Crystal & Symmetry & Theory & Remark & Formation energy [eV per atom] \\
\hline
ZrTiGe2Si2 & C2 & AM05 & doubtful: it includes the strain energy of another functional's geometry & -0.59 \\